Computed values

Formula	Symmetry	System	Theory	Remark	Result
Li2CeBr6	No. 162	-	r²SCAN+rVV10	-	calculated least direct gap 1.45 eV
Ba2Cu2HfSe5	No. 12	-	r²SCAN and r²SCAN+rVV10	-	electronic permittivity 8.56; ionic permittivity 18.8; refractive index 2.93; birefringence 0.415; reflectance below the gap 0.241; electronic polarisability 42.0 Å³ per formula unit
Na3BiO(OH)4·2H2O	P-1	holes	HSE06 + spin-orbit coupling	The holes are so heavy that they may hop rather than move in bands, which the calculation assumes	Seebeck coefficient at 600 K (doping 1e+18 per cm³) 804 μV/K; Seebeck coefficient at 600 K (doping 1e+19 per cm³) 606 μV/K; Seebeck coefficient at 600 K (doping 1e+20 per cm³) 408 μV/K; Seebeck coefficient at 600 K (doping 1e+21 per cm³) 210 μV/K
BiB4O6(OH)3	No. 2	electrons in the conduction band	HSE06 + spin-orbit coupling	The electrons are so heavy that they may hop rather than move in bands, which the calculation assumes	Seebeck coefficient at 600 K (doping 1e+18 per cm³) -731 μV/K; Seebeck coefficient at 600 K (doping 1e+19 per cm³) -533 μV/K; Seebeck coefficient at 600 K (doping 1e+20 per cm³) -334 μV/K; Seebeck coefficient at 600 K (doping 1e+21 per cm³) -135 μV/K
Co3MnO8	No. 186	-	r²SCAN+U	-	vibrational free energy (50 K) 84 meV/atom; vibrational free energy (100 K) 84 meV/atom; vibrational free energy (200 K) 79 meV/atom; vibrational free energy (298 K) 69 meV/atom; vibrational free energy (600 K) 7 meV/atom; vibrational free energy (1000 K) -130 meV/atom
NaGeSbO5	C2/c	at 600 K	DFT (r2SCAN)	-	lattice thermal conductivity (a) 2.0 W/(m K); lattice thermal conductivity (b) 1.7 W/(m K); lattice thermal conductivity (c) 2.1 W/(m K)
GeSi3	No. 115	evaluated at temperature T = 300 K	DFT (r2SCAN)	-	cubic forces at classical thermal displacements percent of harmonic 14; four phonon percent of heat carrying phonons scattering 6; tunnelling percent of conductivity 0.00
BaMo2O5(SeO3)2	No. 36	-	DFT (r2SCAN)	-	elastic constant (C44) 24.8 GPa; elastic constant (C55) 39.8 GPa; elastic constant (C66) 31.3 GPa
LiLa2NbO6	P21/c	electrons	HSE06 + spin-orbit coupling	-	Seebeck coefficient at 900 K (doping 1e+18 per cm³) -792 μV/K; Seebeck coefficient at 900 K (doping 1e+19 per cm³) -593 μV/K; Seebeck coefficient at 900 K (doping 1e+20 per cm³) -395 μV/K; Seebeck coefficient at 900 K (doping 1e+21 per cm³) -200 μV/K
Mg5ZnN4	Pmmn	-	DFT (r2SCAN)	-	highest phonon frequency 686 cm-1; highest longitudinal phonon frequency at gamma 686 cm-1; mean phonon frequency 368 cm-1; Debye temperature of the mean phonon frequency 707 K; widest phonon gap 0 cm-1; zero point energy 68.5 meV/atom
Y3CuSiS7	No. 173	electrons in the conduction band	r²SCAN + spin-orbit coupling	-	Seebeck coefficient at 900 K (doping 1e+18 per cm³) -644 μV/K; Seebeck coefficient at 900 K (doping 1e+19 per cm³) -446 μV/K; Seebeck coefficient at 900 K (doping 1e+20 per cm³) -249 μV/K; Seebeck coefficient at 900 K (doping 1e+21 per cm³) -61 μV/K
CrZr3S8	No. 166	evaluated at temperature T = 300 K	r²SCAN+rVV10	-	median free path (heat carriers) 64 nm; median speed (heat carriers) 3.0 km/s; median lifetime (heat carriers) 19 ps
K2SnO2	P212121	holes	HSE06 + spin-orbit coupling	-	Seebeck coefficient at 600 K (doping 1e+18 per cm³) 660 μV/K; Seebeck coefficient at 600 K (doping 1e+19 per cm³) 462 μV/K; Seebeck coefficient at 600 K (doping 1e+20 per cm³) 268 μV/K; Seebeck coefficient at 600 K (doping 1e+21 per cm³) 100 μV/K
BaInP	No. 62	-	r²SCAN+rVV10	-	mean phonon frequency 134 cm-1; Debye temperature of the mean phonon frequency 257 K; widest phonon gap 41 cm-1; zero point energy 24.9 meV/atom; isochoric specific heat at 298 K 0.253 J/(g K)
ZnInAlSe4	I-4	-	r²SCAN+rVV10 and r²SCAN	-	mean longitudinal polar phonon 30 meV
Ba3Y2Cu2PtO10	C2/m	at 300 K	DFT (r2SCAN)	-	frequency below which heat is carried in 100 nm grains (50%) 70 cm-1; frequency below which heat is carried in 100 nm grains (90%) 277 cm-1